DFT results

Task: estimate the r2SCAN result for Be1 N3 P1 Zn1 in Cc.
Answer: r2SCAN electronic dielectric constant 4.75

Q: What does r2SCAN give for B2 Ca1 Ga2 O7 in R-3c?
A: The r2SCAN electronic dielectric constant is 2.59.

Task: estimate the r2SCAN result for Ba4 Bi2 Se1 in I-42d.
Answer: r2SCAN electronic dielectric constant 8.61

Q: What does r2SCAN give for lead-tin yellow type I (Pb2SnO4) in P4_2/mbc?
A: The r2SCAN electronic dielectric constant is 4.84.